Calculated properties

DFT (PBEsol) gives Ga4Al3As7 in C2 (C2 atomic arrangement with 48% mixed pairs) a volume of 23.0 Å^3/atom.

DFT (PBEsol) predicts that Mo3MnAl2C2 in P3m1 has a ΔH_f of -0.22 eV per atom.